DFT results

According to r²SCAN, As at the S position in a sheet of hafnium(IV) sulfide (1 in 24) (remark: doubtful) has a substitution energy of 3.22 eV. According to LDA, Al substituting for Si (site 6 of 14) in GeSi7 (space group P1) (1 in 28) (remark: doubtful: it includes the strain energy of another functional's geometry) has a substitution energy of 0.69 eV. At the LDA level, Hf substituting for Ta in L12 TaCo3 (space group Pm-3m) (1 in 8) (remark: doubtful: it includes the strain energy of another functional's geometry) shows a substitution energy of 0.12 eV. At the MACE-MPA-0 (machine-learned potential) level, Cu at the Fe position (13-fold site) in Fe4Co2SnSi (space group P-4m2) (1 in 16) shows a substitution energy of 0.34 eV. At the HSE06 level, Pd at the Ta position in theta-tantalum(III) nitride (1 in 18) (remark: doubtful: the cell isn't fully relaxed) shows a substitution energy of 4.53 eV. At the r²SCAN level, F substituting for S (next to 2 Hf and 1 Zr) in a sheet of HfZrS2Se2 (1 in 12) shows a substitution energy of -1.83 eV. According to LDA, Pb at the Ti position in LiNbO3-type zinc metatitanate (space group R3c) (1 in 8) (remark: doubtful: it includes the strain energy of another functional's geometry) has a substitution energy of 7.24 eV. According to r²SCAN, I at the Se position (site 1 of 3) in BaYBSe4 (space group P21/m) (1 in 16) has a substitution energy of 0.82 eV. According to SevenNet-0 (machine-learned potential), Ta substituting for Zr in Zr4NiCu (space group I422) (1 in 16) has a substitution energy of 0.29 eV. According to r²SCAN+SOC, Pt at the Pd position in PdAgZn2 (space group Fm-3m) (1 in 8) has a substitution energy of -0.10 eV. At the r²SCAN+D3(BJ) level, N at the S position (site 5 of 6) in W2MoS6 (space group P1) (1 in 24) shows a substitution energy of 1.91 eV. At the PBEsol level, Cd at the Zn position in ScHf2Rh4Zn (space group R-3m) (1 in 4) shows a substitution energy of 0.46 eV. At the MACE-MPA-0 (machine-learned potential) level, S at the As position in wurtzite gallium monoarsenide (space group P63mc) (1 in 24) shows a substitution energy of -0.23 eV. At the r²SCAN+SOC level, Pt substituting for Ca in CaTi2O4 (space group Cmcm) (1 in 6) (remark: doubtful: it includes the strain energy of another functional's geometry) shows a substitution energy of 5.60 eV. According to r²SCAN, Se at the Sn position in cassiterite (tin(IV) oxide) (1 in 8) has a substitution energy of 4.98 eV. According to optPBE-vdW, Al substituting for Ge (next to 1 Ga and 2 Ge) in Ca3Ga2Ge4 (space group C2/m) (1 in 12) (remark: doubtful: it includes the strain energy of another functional's geometry) has a substitution energy of 0.24 eV. According to r²SCAN, Li substituting for Ge (site 2 of 3) in SnGeSe2 (space group P3m1) (1 in 9) has a substitution energy of -2.00 eV. At the r²SCAN-L level, Cu substituting for Ni in Mg2NiO4 (space group Imma) (1 in 4) (remark: doubtful: it includes the strain energy of another functional's geometry) shows a substitution energy of 1.70 eV. At the PBEsol level, Co at the Cu position (site 2 of 3) in Pd4NiCu3 (space group P4/mmm) (1 in 12) shows a substitution energy of 0.52 eV. According to optB88-vdW, Lu substituting for V in V (space group Im-3m) (1 in 32) (remark: doubtful: it includes the strain energy of another functional's geometry) has a substitution energy of 1.82 eV. At the r²SCAN+rVV10+SOC level, Bi at the Si position (site 4 of 4) in CoPd3Si4 (space group Pm) (1 in 16) (remark: doubtful: it includes the strain energy of another functional's geometry) shows a substitution energy of 2.31 eV. According to HSE06, Y at the Sc position in rock-salt scandium monosulphide (space group Fm-3m) (1 in 27) has a substitution energy of -0.16 eV. According to PBEsol, Ge substituting for Mg in MgO2 (space group Pa-3) (1 in 16) has a substitution energy of 4.66 eV. According to r²SCAN+SOC, Zn substituting for In (site 1 of 2) in TaPt12In3 (space group P4/mmm) (1 in 6) (remark: doubtful: it includes the strain energy of another functional's geometry) has a substitution energy of 0.37 eV.